Computed values

## Cd2BeSi2O7 (P-421m)
r2SCAN, averaged at 300 K results
average hole effective mass: 4.30 mₑ

## Sc4SnN3 (P3m1)
DFT (PBEsol) results
room-temperature resistivity: 15.5 μΩ·cm

## La2CaSe4 (I-42d)
r2SCAN+rVV10 results
calculated band-gap energy: 2.15 eV

## TiHoNaO4 (P-421m)
r2SCAN meta-GGA results
bulk modulus B: 119 GPa

## RhMgSb (F-43m)
DFT (PBEsol) results
ω_ln: 12.3 meV
London penetration depth λ_L in the clean limit: 36 nm
superconducting coherence length in the clean limit: 1138 nm
twice the first moment of the Eliashberg function α²F(ω): 112 meV²

## sinoite (Si2ON2)
r2SCAN+D4 results
ρ: 2.83 g/cm³
energy relative to the most stable decomposition products: -18 meV/atom
measured: density = 2.81 g/cm³ (orthorhombic, theoretical (full) density)

## NaNH2 (C2/c)
r2SCAN meta-GGA results
ρ: 1.77 g/cm³
energy relative to the most stable decomposition products: 11 meV/atom
atomisation energy per atom: 3.04 eV per atom
measured: NaNH2 (Fddd): density = 1.4 g/cm³

## SnRe3As6 (R-3m)
r2SCAN+rVV10 results
remark: without LO-TO splitting
highest phonon wavenumber at q = 0 (without LO–TO splitting): 273 1/cm

## Cs2GeP2 (Ibam)
r2SCAN+rVV10 results
net spin moment: 0.00 μB per atom

## GaAlN2 (Pmm2)
a calculation of effective masses (r2SCAN on HSE06's structure, without spin-orbit coupling) results
r²SCAN mean hole effective mass m_h*: 0.77 mₑ
electron effective mass for density of states calculations: 0.26 mₑ
smallest principal value of the conduction-band effective mass tensor: 0.25 mₑ
effective electron mass m_n* in the direction of largest mass: 0.28 mₑ
splitting between the lowest and next conduction bands at the conduction band minimum: 0.48 eV
density of states effective mass of holes m_dh: 1.61 mₑ

## Cs3Sb2I3Br6 (P3m1)
HSE06 hybrid DFT results
calculated minimum direct band gap: 2.19 eV

## Li2P2S6 (C2/m)
r2SCAN meta-GGA results
ion-clamped dielectric constant: 4.89

## TlNa2 (I4/mmm)
r2SCAN meta-GGA results
formation energy: -0.10 eV per atom

## Ag2CdSnS4 (Pmn21)
r2SCAN+rVV10 results
ρ: 4.94 g/cm³
energy relative to the most stable decomposition products: 8 meV/atom
atomisation energy per atom: 3.37 eV per atom
measured: Ag2CdSnS4 (orthorhombic, Cmc21): density = 4.9521 g/cm³ (X-ray density)

## NbBaN2 (P4/nmm)
r2SCAN+rVV10 results
net spin moment: 0.00 μB per atom

## ZnIn2SeS3 (P21/m)
r2SCAN meta-GGA results
energy relative to the most stable decomposition products: 3 meV/atom

## Pd2YSi2 (I4/mmm)
r2SCAN meta-GGA results
formation energy: -0.97 eV per atom

## PbFCl-type BaIF
HSE06 hybrid DFT results
calculated minimum direct band gap: 4.99 eV

## LuTeCl (P21/m)
DFT (PBE) results
average volume per atom: 37.4 Å3/atom

## Nb2Sb3O11B (P-1)
r2SCAN with independent particles and HSE06's gap, where absorption reaches 1 per μm results
remark: by direct transitions alone, 0.20 eV above the indirect gap
E(α = 1 μm⁻¹): 3.68 eV

## In2BaO4 (Fd-3m), gap: G0W0
the Bethe-Salpeter equation (on r2SCAN's bands) results
BSE binding energy of the lowest singlet exciton: 0.293 eV
energy of the first bright exciton relative to the lowest singlet exciton: 253 meV
offset above S_1 of the lowest singlet exciton that is not optically dark: 253 meV
E(S_1) − E(T_1): 28.6 meV

## Pb4SCl6 (Imm2)
r2SCAN+rVV10 results
net spin moment: 0.00 μB per atom

## TaTiInO6 (P21/c)
HSE06 hybrid DFT results
net spin moment: 0.00 μB per atom

## β-GaS (P63/mmc)
G0W0 with the Wannier-Mott model (from r2SCAN) results
lowest direct exciton energy (G0W0+BSE): 3.18 eV